[RPBE//rev-vdW-DF2] reaction Ru(dmbd)(CO)2* → Ru(CO)2* + dmbd* on Ru(0001), dmbd: 2,3-dimethylbutadiene (remark: this method puts whole depositions too far uphill): reaction energy at infinite separation of the adsorbed species = 0.40 eV
[optB88-vdW//rev-vdW-DF2] the reaction Pt(CH3)(CO)* → Pt(CH3)* + CO* on Si-terminated PtSi(011) (axes b < a < c) (remark: this method puts whole depositions too far uphill; a pose with a barely broken bond is lower): reaction energy at infinite separation of the adsorbed species = 0.71 eV
[rev-vdW-DF2//r2SCAN+rVV10] AlN(10-10) with adsorbed NH2 (one per top Al) and H (one per top N), reaction N-H* + N-AlCl2* → (N)2AlCl* + HCl (later ligand exchange; following N-H* + AlCl3 → N-AlCl2* + HCl; the grafted Al is bonded to one N and two NH2 of the surface), surface supercell of 0.93 nm² (remark: not checked against measurements; may be largely strain; other bonds change too): E_rxn to fully separated products = 2.89 eV, pre-desorption reaction energy (to adsorbed products) = 1.42 eV, desorption energy E_des (gaseous product) = 1.47 eV
[RPBE//rev-vdW-DF2] *CH3C(CH2)N → *CH3C(CH)N + *H on Al3Ta(110) (Al-terminated) (remark: not checked against measurements): reaction energy at infinite separation of the adsorbed species = 0.39 eV
[PBE0-D3(BJ) on r2SCAN+rVV10 geometries] a-Si3N4, reaction Si-N + HF → Si-F + H-N of one molecule with one Si-N bond, for one 1.66 Å Si–N bond selected for low product energy, attacked Si coordinated by 4 N, leaving N by 2 Si, Si–N–Si angle 113° (remark: the same calculation in r2SCAN+rVV10 missed its lab check on reaction energies; a learned potential made the glass; the molecule splits at another bond first; the attacked bond doesn't fully break): energy change on reaction, starting from the free gas and the gas-free glass (negative when favoured) = -1.94 eV
[optB88-vdW//rev-vdW-DF2] the reaction CH3CH(CH2)OH* → CH2CH(CH2)OH* + H* on Ir(111) (remark: not checked against measurements): reaction energy at infinite separation of the adsorbed species = -0.26 eV
[rev-vdW-DF2] the reaction CH3C(CH2)CH2* → CH3C(CH)CH2* + H* on Al/Ir-terminated IrAl(110) (remark: not checked against measurements): reaction energy at infinite separation of the adsorbed species = 0.10 eV
[rev-vdW-DF2] BH3* → BH2* + H* on Rh(111) precovered with 7.0 Cl/nm², A = 1.01 nm² (remark: not checked against measurements): reaction energy at infinite separation of the adsorbed species = -0.32 eV
[rev-vdW-DF2//r2SCAN+rVV10] methylated amorphous SiO2 as a model for SiOCH, with 2.8 Si–CH3 nm⁻² and 1.4 OH nm⁻², reaction [CHO2]* + Ru(tmm)(CO)3 → [CHO2]Ru(tmm)(CO)2* + CO (Ru(tmm)(CO)3 = tricarbonyl(trimethylenemethane)ruthenium) at a full inhibitor layer of HCOOH (bound by HCOOH + OH* → CHO2* + H2O; 1.4 per nm²), less one molecule per cell,, supercell area of 1.45 nm² (remark: not checked against measurements; one patch of a glass that a learned potential made; the slab may have a lower form): adsorbed-product state energy with respect to the isolated reactants = 0.99 eV, reaction energy from the separated reactants to the separated products = 1.13 eV
[RPBE//rev-vdW-DF2] the reaction SiH2Cl2* → SiHCl2* + H* on Co/Si-terminated CoSi(100) precovered with 8.5 Cl per nm², 1.17 nm² cell (remark: not checked against measurements; the surface itself rearranges; it may split as it lands; the layer rearranges into a higher form than its reference, and a lower one may exist; the products may have a lower form, or attract): reaction energy at infinite separation of the adsorbed species = 2.20 eV
[rev-vdW-DF2//r2SCAN+rVV10] amorphous Al2O3 with 7.2 OH per nm², reaction OH* + Hthd → thd* + H2O (Hthd = 2,2,6,6-tetramethyl-3,5-heptanedione (enol)), 2.22 nm² cell (remark: not checked against measurements; one patch of a glass that a learned potential made; the slab has a lower form): adsorbed-product state energy with respect to the isolated reactants = -1.06 eV, reaction energy from the separated reactants to the separated products = -0.39 eV, desorption energy E_des of the gas-phase product = 0.66 eV
[rev-vdW-DF2 on r2SCAN+rVV10 geometries] organosilicate glass (SiCOH) with CH3/Si = 2/3 (Si27C18O45H54 model), reaction Si-CH3 + HBr → Si-Br + CH4 of one molecule with one Si-CH3 bond, for one representative 1.85 Å Si–C bond, attacked Si coordinated by 3 O and 1 C, leaving C by 3 H and 1 Si, at 108°, 112° and 113° to the breaking bond (remark: the same calculation in r2SCAN+rVV10 missed its lab check on reaction energies; the glass is a bond-switching model): overall reaction energy from the separated molecule and glass to the reacted glass and gaseous by-product (negative if exothermic) = -0.94 eV